At the rev-vdW-DF2 level, Ir(EtCp)(chd) adsorbed on Ir(111) precovered with 5.6 CO per nm² (1.61 nm² cell, chd: 1,3-cyclohexadiene) shows a nearest surface Ir distance from adsorbate C of 2.28 Å, a maximum C-C bond length within the adsorbate of 1.54 Å and a longest Ir-C bond length in the adsorbate of 2.40 Å.